[DFT (r2SCAN)] Mg-for-Si substitution at the (011) twin boundary of MnP-structure NiSi, 1.51 solute atoms per nm² (remark: not checked against measurements; the solute's site lies off the boundary plane): E_seg at the most stable site vs. the same site type in bulk NiSi (negative if bound) = 0.09 eV